DFT results

Task: estimate the r2SCAN result for MgPb2Sn2Se5 in R3m (on the lattice of MgPb2Sn2S5).
Answer: average nearest-neighbor distance 2.848 Å and mean distance between the selenium site and the 6 closest atoms 2.889 Å

Task: estimate the HSE06+D3 result for trigonal Se in P3121 (+3% shear strain between [11-20] and [0001]).
Answer: average nearest-neighbor distance 2.348 Å, d$_{min}$(Se–first shell) 2.348 Å and maximum first-shell Se–neighbour separation r$_{max}$ 2.349 Å

Task: estimate the r2SCAN result for MnPb$_{4}$ in Fmmm, No. 69 (+2% (001) biaxial strain, out-of-plane dimension fixed) (remark: not the ground state).
Answer: average nearest-neighbor distance 2.962 Å, d$_{min}$(Pb–first shell) 2.962 Å and maximum first-shell Pb–neighbour separation r$_{max}$ 3.431 Å

Q: What does r2SCAN give for BaO$_{3}$Si in P2$_{1}$2$_{1}$2$_{1}$, No. 19 (-3.6% (100) biaxial strain, out-of-plane dimension fixed)?
A: The average nearest-neighbor distance is 1.800 Å, the d$_{min}$(Si–first shell) is 1.591 Å and the maximum first-shell Si–neighbour separation r$_{max}$ is 1.667 Å.

Q: What does r2SCAN give for InNi$_{3}$ in Pm$\bar{3}$m, No. 221 (under +5.4% shear between [110] and [001])?
A: The average nearest-neighbor distance is 2.566 Å, the d$_{min}$(Ni–first shell) is 2.566 Å and the maximum first-shell Ni–neighbour separation r$_{max}$ is 2.666 Å.

Task: estimate the r2SCAN result for Fe$_{5}$Pb in P$\bar{3}$m1, No. 164 (at the lattice parameters of Fe$_{5}$Ge).
Answer: average nearest-neighbor distance 2.370 Å and mean distance between the lead site and the 8 closest atoms 2.555 Å

Q: What does r2SCAN give for NTi$_{2}$Zn MAX phase (under +1.12% shear between [0001] and [11$\bar{2}$0])?
A: The average nearest-neighbor distance is 2.249 Å, the d$_{min}$(Zn–first shell) is 2.787 Å and the maximum first-shell Zn–neighbour separation r$_{max}$ is 3.008 Å.

Q: What does PBEsol give for NaS$_{2}$V in R3m, No. 160 (+2% [11$\bar{2}$0] uniaxial strain, lateral dimensions fixed) (remark: not the ground state)?
A: The average nearest-neighbor distance is 2.527 Å, the d$_{min}$(S–first shell) is 2.426 Å and the maximum first-shell S–neighbour separation r$_{max}$ is 2.441 Å.

Q: What does r2SCAN give for Co$_{2}$Cu$_{3}$Ni$_{2}$ in Imm2, No. 44 (-1.5% [001] uniaxial strain, lateral dimensions fixed)?
A: The average nearest-neighbor distance is 2.406 Å, the d$_{min}$(Cu–first shell) is 2.391 Å and the maximum first-shell Cu–neighbour separation r$_{max}$ is 2.519 Å.

Task: estimate the r2SCAN result for Sc4In3N7 in I4/mmm (+1% biaxial strain in the (001) plane, other dimensions held).
Answer: average nearest-neighbor distance 2.251 Å, d$_{min}$(Sc–first shell) 2.209 Å and maximum first-shell Sc–neighbour separation r$_{max}$ 2.311 Å

Task: estimate the HSE06 result for S$_{8}$Si$_{3}$Sn in C2, No. 5 (at the lattice parameters of SnSi$_{3}$Se$_{8}$).
Answer: average nearest-neighbor distance 2.175 Å and mean distance between the sulfur site and the 2 closest atoms 2.229 Å

Task: estimate the PBEsol result for MnPPd$_{5}$ in P4/mmm, No. 123 (at the lattice parameters of MnNi$_{5}$P).
Answer: average nearest-neighbor distance 2.292 Å and d$_{avg}$ (Pd site to first-shell neighbours) 2.391 Å

Q: What does PBEsol give for CoFePdPt in Pmmm, No. 47 (at the lattice parameters of FeCoPtNi)?
A: The average nearest-neighbor distance is 2.543 Å and the mean distance between the palladium site and the 12 closest atoms is 2.564 Å.

Task: estimate the r2SCAN result for Ba$_{2}$O$_{6}$SeZn in Fm$\bar{3}$m, No. 225 (+2.4% [001] uniaxial strain, lateral dimensions fixed).
Answer: average nearest-neighbor distance 2.072 Å, d$_{min}$(O–first shell) 1.836 Å and maximum first-shell O–neighbour separation r$_{max}$ 1.854 Å

Task: estimate the r2SCAN result for GeInP in P3m1, No. 156 (at the lattice parameters of AlGeP).
Answer: average nearest-neighbor distance 2.352 Å and mean distance between the indium site and the 4 closest atoms 2.433 Å

Q: What does r2SCAN give for AgCuGa$_{4}$NiPt in Pmm2, No. 25 (at the lattice parameters of NiPtAgCuAl$_{4}$)?
A: The average nearest-neighbor distance is 2.537 Å and the mean distance between the gallium site and the 12 closest atoms is 2.744 Å.

Task: estimate the r2SCAN result for Al$_{3}$AsB$_{4}$N$_{6}$ in R3m, No. 160 (+1.6% (0001) biaxial strain, out-of-plane dimension fixed).
Answer: average nearest-neighbor distance 1.668 Å and d$_{min}$(As–first shell) 1.954 Å

Q: What does r2SCAN give for BaCaCdP$_{2}$ in Cmc2$_{1}$, No. 36 (at the lattice parameters of BaCaZnP$_{2}$)?
A: The average nearest-neighbor distance is 2.741 Å and the mean distance between the cadmium site and the 4 closest atoms is 2.622 Å.

Task: estimate the r²SCAN+D3(BJ) result for AsGeSe in Pnna, No. 52 (+4.5% [100] uniaxial strain, lateral dimensions fixed).
Answer: average nearest-neighbor distance 2.408 Å, d$_{min}$(Se–first shell) 2.372 Å and maximum first-shell Se–neighbour separation r$_{max}$ 2.392 Å

Task: estimate the r2SCAN result for SrPtSn2Ge in I4mm (on the lattice of SrNiSn2Ge).
Answer: average nearest-neighbor distance 2.684 Å and mean distance between the platinum site and the 5 closest atoms 2.585 Å

Q: What does r2SCAN give for Cu3AsTe4 in I-42m (+4.5% shear strain between [110] and [001])?
A: The average nearest-neighbor distance is 2.551 Å, the d$_{min}$(As–first shell) is 2.665 Å and the maximum first-shell As–neighbour separation r$_{max}$ is 2.733 Å.

Task: estimate the HSE06+D3 result for ClPTe in P3m1, No. 156 (at the lattice parameters of TeAsCl).
Answer: average nearest-neighbor distance 2.685 Å and mean distance between the phosphorus site and the 6 closest atoms 2.688 Å

Q: What does r2SCAN give for AsAuCs$_{2}$ in Cmcm, No. 63 (at the lattice parameters of Cs$_{2}$AuSb)?
A: The average nearest-neighbor distance is 3.128 Å and the mean distance between the arsenic site and the 2 closest atoms is 2.511 Å.

Task: estimate the PBEsol result for FeS$_{4}$Ti$_{2}$ in Fd$\bar{3}$m, No. 227 (remark: not the ground state; doubtful).
Answer: average nearest-neighbor distance 2.264 Å